formula; space group; case; method; remark; result
3C-silicon carbide; -; Co(Si), M_tot = 3 μ_B at q = 0, M_tot = 4 μ_B at q = -1, metastable state at q = 0; HISS; "the spin is unsure; such values missed their lab check"; "Franck–Condon energy EFC in final charge state 0, from the ground-state geometry of initial charge state -1 0.30 eV; mean number of phonons emitted (Huang–Rhys factor) on relaxing in charge state 0 from the charge -1 geometry 4.5; accepting-mode phonon energy ħΩ for charge state 0, along the 0/-1 configuration coordinate 57 meV; Franck–Condon energy EFC in final charge state -1, from the ground-state geometry of initial charge state 0 0.32 eV; mean number of phonons emitted (Huang–Rhys factor) on relaxing in charge state -1 from the charge 0 geometry 4.6; accepting-mode phonon energy ħΩ for charge state -1, along the 0/-1 configuration coordinate 60 meV"
aluminum nitride (AlN); -; Oᵢ, μ_tot(q = 0) = 0 μB, μ_tot(q = -1) = 1 μB; DD-r2SCAN; "one charge is never the lowest (negative U); from an extrapolated curve; such values missed their lab check"; Franck–Condon energy EFC in final charge state -1, from the ground-state geometry of initial charge state 0 4.82 eV
alpha-quartz SiO2; P3221; N on O's site next to interstitial F, net spin 0 μB at charge 0 and 1 μB at charge -1; r2SCAN; "a lower electronic state was found; such values missed their lab check"; Franck–Condon energy EFC in final charge state 0, from the ground-state geometry of initial charge state -1 3.06 eV
cubic diamond (carbon); -; Li(C), μ_tot(q = 0) = 3 μB, μ_tot(q = -1) = 2 μB; r2SCAN; "the spin is unsure; such values missed their lab check"; "Franck–Condon energy EFC in final charge state 0, from the ground-state geometry of initial charge state -1 0.17 eV; mean number of phonons emitted (Huang–Rhys factor) on relaxing in charge state 0 from the charge -1 geometry 2.1; accepting-mode phonon energy ħΩ for charge state 0, along the 0/-1 configuration coordinate 78 meV; Franck–Condon energy EFC in final charge state -1, from the ground-state geometry of initial charge state 0 0.14 eV; mean number of phonons emitted (Huang–Rhys factor) on relaxing in charge state -1 from the charge 0 geometry 1.8; accepting-mode phonon energy ħΩ for charge state -1, along the 0/-1 configuration coordinate 79 meV"
monoclinic hafnium oxide; -; Si(Hf)–V(O) center, O site surrounded by 3 Hf atoms averaging 2.08 Å away, m_tot(q = -2) = 0 μB, m_tot(q = -3) = 1 μB, q = -2 not in its ground-state configuration; DD-r2SCAN; "it has rearranged away from the named sites; a lower electronic state was found; one charge is never the lowest (negative U); from an extrapolated curve; such values missed their lab check"; "Franck–Condon energy EFC in final charge state -3, from the ground-state geometry of initial charge state -2 1.67 eV; mean number of phonons emitted (Huang–Rhys factor) on relaxing in charge state -3 from the charge -2 geometry 46"
monoclinic zirconia; -; Cd(Zr), μ_tot(q = +2) = 2 μB, μ_tot(q = +1) = 1 μB; HISS; "the same atoms are lower as another defect; such values missed their lab check"; "Franck–Condon energy EFC in final charge state +2, from the ground-state geometry of initial charge state +1 1.33 eV; mean number of phonons emitted (Huang–Rhys factor) on relaxing in charge state +2 from the charge +1 geometry 37; accepting-mode phonon energy ħΩ for charge state +2, along the +2/+1 configuration coordinate 32 meV; Franck–Condon energy EFC in final charge state +1, from the ground-state geometry of initial charge state +2 1.44 eV; mean number of phonons emitted (Huang–Rhys factor) on relaxing in charge state +1 from the charge +2 geometry 36; accepting-mode phonon energy ħΩ for charge state +1, along the +2/+1 configuration coordinate 35 meV"
sapphire (alumina); -; Tc(Al), μ_tot(q = +3) = 1 μB, μ_tot(q = +2) = 2 μB; HISS; such values missed their lab check; "Franck–Condon energy EFC in final charge state +3, from the ground-state geometry of initial charge state +2 1.18 eV; mean number of phonons emitted (Huang–Rhys factor) on relaxing in charge state +3 from the charge +2 geometry 15; accepting-mode phonon energy ħΩ for charge state +3, along the +3/+2 configuration coordinate 70 meV; Franck–Condon energy EFC in final charge state +2, from the ground-state geometry of initial charge state +3 1.23 eV; mean number of phonons emitted (Huang–Rhys factor) on relaxing in charge state +2 from the charge +3 geometry 15; accepting-mode phonon energy ħΩ for charge state +2, along the +3/+2 configuration coordinate 71 meV"
diamond cubic Si; Fd-3m; Au on Si's site next to Se on Si's site, net spin 1 μB at charge 0 and 0 μB at charge -1; r2SCAN; such values missed their lab check; "Franck–Condon energy EFC in final charge state 0, from the ground-state geometry of initial charge state -1 0.11 eV; mean number of phonons emitted (Huang–Rhys factor) on relaxing in charge state 0 from the charge -1 geometry 7.0; accepting-mode phonon energy ħΩ for charge state 0, along the 0/-1 configuration coordinate 16 meV; Franck–Condon energy EFC in final charge state -1, from the ground-state geometry of initial charge state 0 0.10 eV; mean number of phonons emitted (Huang–Rhys factor) on relaxing in charge state -1 from the charge 0 geometry 7.0; accepting-mode phonon energy ħΩ for charge state -1, along the 0/-1 configuration coordinate 15 meV"